Calculated properties

scalar-relativistic PBE0 gives an isolated Ca⁰–Sr⁰ atom pair (lowest electronic state found, relative to the separate atoms) (remark: not checked against measurements) an interatomic potential at 1.2 Å of 68.08 eV, an interatomic potential at 1.3 Å of 48.16 eV, an interatomic potential at 1.4 Å of 34.51 eV, an interatomic potential at 1.5 Å of 24.87 eV, an interatomic potential at 1.6 Å of 18.11 eV and an interatomic potential at 1.8 Å of 9.933 eV. PBE0-D3(BJ)//ωB97X-D3(BJ) gives the gas-phase ion-pair formation e⁻ + MgCl(NMe2) → MgCl⁺ + NMe2⁻ + e⁻ (remark: not checked against measurements) a thermochemical onset at 0 K of 10.05 eV. r2SCAN+rVV10 gives the reaction O-H* + GeCl4 → O-GeCl3* + HCl on amorphous SiO2 with 4.1×10¹⁴ OH/cm² (1.45 nm² cell) (remark: this method missed its lab check on barriers; a higher saddle may lie on the way; one patch of a glass that a learned potential made; the adsorbed and transition states count from slightly different forms of the surface; the slab has a lower form) an activation barrier from the adsorbed state of 0.99 eV. r2SCAN+rVV10 predicts that polar o-HfO2 with 12.5% of the cations replaced by Al and 3.12% of the O sites left vacant as compensation ((111) film at 0% biaxial strain, one quasi-random Hf28Al4O62 cell, single domain, axis 1 the long one and 3 along the polarization as counted from fluorite) (remark: not checked against measurements; a more distorted form of the stress-free polar phase is lower) has an effective piezoelectric coefficient d33,f of a clamped film along the film normal of -5.45 pm/V. HSE06 on r2SCAN geometries gives an In atom (neighbours O at 2.00, 2.07, 2.11, 2.23 and 2.24 Å; nearest metal In at 3.18 Å; 3.2 Å from the defect) at interstitial H (charge 0; as H on metal; nearest metals Zn at 1.7 Å, Zn at 1.8 Å, Zn at 2.8 Å, Zn at 2.9 Å and In at 2.9 Å) in non-crystalline In-Zn oxide of metal composition In:Zn = 1:3 (remark: a learned potential made the glass; the structure isn't a minimum in HSE06; this form is never the stable one in HSE06) a l = 0 component of the spin population in the atom's PAW augmentation sphere of -0.001 electrons, a p component of the local spin magnetization in the PAW sphere of -0.001 electrons and an atomic d spin population ρd within the PAW radius of 0.000 electrons. r2SCAN molecular dynamics predicts that the recoil ejection of SiF from the surface of F-substituted Cl:Si(100)-(2×1) (3.4 F/nm² replacing Cl, originally one Cl per dimer atom) (kick along the outward normal to the group SiF as a whole, which has 3 Si-Si bonds to the surface and whose Si lies 1.93 Å below the highest atom, 1.18 nm² cell at 0 K, one trajectory after a recoil of 8.091 eV) has a z(9.19 fs) − z(0) for SiF of 0.52 angstrom, a z(19.33 fs) − z(0) for SiF of 1.02 angstrom, a z(31.72 fs) − z(0) for SiF of 1.51 angstrom, a z(47.55 fs) − z(0) for SiF of 2.01 angstrom, a z(66.97 fs) − z(0) for SiF of 2.55 angstrom and a z(85.9 fs) − z(0) for SiF of 3.00 angstrom. DFT (r2SCAN) predicts that O interstitial in low-density amorphous InGaZnO4 (5.24 g/cm³) (at a site where it rests at charge 0 as a peroxide ion, with O bonded to Ga at 1.99 Å, In at 2.21 Å, and O bonded to Zn at 2.07 Å, In at 2.25 Å, Zn at 2.29 Å) (remark: a learned potential made the glass; not checked against measurements, and a related check on crystals missed; the RPA puts such levels lower in energy; one site in one model; includes a lasting rearrangement of the glass) has a trap depth Ec − Et (0/-2) of 0.96 eV. LAK ΔSCF on r2SCAN geometries gives an O atom (neighbours Zn at 2.12 Å (which has 4 O), In at 2.13 Å (5 O), In at 2.16 Å (5 O), Zn at 2.17 Å (5 O); 2.27 Å from the defect) at an O vacancy (charge +2; the missing O was bonded to 1 In and 3 Zn; nearest metals Zn at 2.0 Å, In at 2.3 Å, Zn at 2.4 Å, Zn at 2.5 Å and In at 3.6 Å) in amorphous mixed oxide of indium, gallium and zinc in the atomic proportions 5:1:6 (remark: not checked against measurements; a learned potential made the glass; without the cell's charged background, about 0.2 eV higher per unit of positive charge) a XPS chemical shift ΔEb of the O 1s level relative to its mean in the defect-free film of 0.28 eV.